First-principles data

At the r2SCAN+rVV10 level, amorphous Ta56Ga30Hf14 oxide (remark: a learned potential made the glass) shows a harmonic heat capacity (100 K) of 0.138 J/(g K), a harmonic heat capacity (150 K) of 0.202 J/(g K), a harmonic heat capacity (200 K) of 0.251 J/(g K), a harmonic heat capacity (250 K) of 0.289 J/(g K), a harmonic heat capacity (300 K) of 0.318 J/(g K) and a harmonic heat capacity (400 K) of 0.356 J/(g K).
According to r2SCAN+rVV10, amorphous As11Se89 (remark: a learned potential made the glass) has a harmonic heat capacity (100 K) of 0.229 J/(g K), a harmonic heat capacity (150 K) of 0.268 J/(g K), a harmonic heat capacity (200 K) of 0.287 J/(g K), a harmonic heat capacity (250 K) of 0.297 J/(g K), a harmonic heat capacity (300 K) of 0.303 J/(g K) and a harmonic heat capacity (400 K) of 0.309 J/(g K).
According to r2SCAN+rVV10, amorphous Ti₀.₄Al₀.₃₃Hf₀.₂₇O₁.₈₃ (remark: a learned potential made the glass) has a harmonic heat capacity (500 K) of 0.579 J/(g K) and a harmonic heat capacity (600 K) of 0.603 J/(g K).
According to r2SCAN+rVV10, amorphous SiCNH (atomic ratio Si:C:N:H = 43:21:27:9, density 2.429 g/cm³) (remark: a learned potential made the glass) has a harmonic heat capacity (500 K) of 1.04 J/(g K) and a harmonic heat capacity (600 K) of 1.11 J/(g K).
According to r2SCAN+rVV10, amorphous Se₀.₆₃Sb₀.₃₂Ge₀.₀₅ (remark: a learned potential made the glass) has a harmonic heat capacity (500 K) of 0.266 J/(g K) and a harmonic heat capacity (600 K) of 0.267 J/(g K).
At the r2SCAN+rVV10 level, amorphous silicon-carbon-nitrogen (79 at.% Si, 10 at.% C and 11 at.% N, density 2.364 g/cm³) (remark: a learned potential made the glass) shows a harmonic heat capacity (100 K) of 0.265 J/(g K), a harmonic heat capacity (150 K) of 0.437 J/(g K), a harmonic heat capacity (200 K) of 0.570 J/(g K), a harmonic heat capacity (250 K) of 0.667 J/(g K), a harmonic heat capacity (300 K) of 0.738 J/(g K) and a harmonic heat capacity (400 K) of 0.829 J/(g K).
According to r2SCAN+rVV10, amorphous Ta54Si10Te36 oxide (remark: a learned potential made the glass) has a harmonic heat capacity (500 K) of 0.391 J/(g K) and a harmonic heat capacity (600 K) of 0.406 J/(g K).
At the r2SCAN meta-GGA level, amorphous Ti₀.₄₆P₀.₂₄Ta₀.₁₅Zr₀.₁₅ (remark: a learned potential made the glass) shows a harmonic heat capacity (500 K) of 0.342 J/(g K) and a harmonic heat capacity (600 K) of 0.346 J/(g K).
At the r2SCAN+rVV10 level, amorphous silicon strontium boron oxynitride (Si₀.₆₅Sr₀.₂B₀.₁₅O₀.₇₄N₀.₆₅₆) (remark: a learned potential made the glass) shows a harmonic heat capacity (500 K) of 0.807 J/(g K) and a harmonic heat capacity (600 K) of 0.859 J/(g K).
At the r2SCAN meta-GGA level, amorphous Co₀.₈₂B₀.₁₂Ta₀.₀₆ (remark: a learned potential made the glass) shows a harmonic heat capacity (500 K) of 0.394 J/(g K) and a harmonic heat capacity (600 K) of 0.399 J/(g K).
At the r2SCAN+rVV10 level, amorphous Al₀.₆₈Ti₀.₁₉Ba₀.₁₃O₁.₅₃ (remark: a learned potential made the glass) shows a harmonic heat capacity (500 K) of 0.770 J/(g K) and a harmonic heat capacity (600 K) of 0.806 J/(g K).
At the r2SCAN+rVV10 level, amorphous silicon-carbon-nitrogen (22 at.% Si, 64 at.% C and 14 at.% N, density 2.626 g/cm³) (remark: a learned potential made the glass) shows a harmonic heat capacity (500 K) of 1.10 J/(g K) and a harmonic heat capacity (600 K) of 1.21 J/(g K).